Simulation summary

Ir9Rh3Fe4 in P4/mmm; DFT-r2SCAN; tensile strain at the peak stress: 9 %; ideal tensile strength along a cube axis: 22.9 GPa